Formula; Space group; Functional; Minimum lithium–bromine bond distance d_min [Å]; Minimum barium–bromine bond distance d_min [Å]; Minimum potassium–bromine bond distance d_min [Å]
KLiBaBr4; P21/m; r2SCAN+rVV10; 2.45; 3.20; 3.29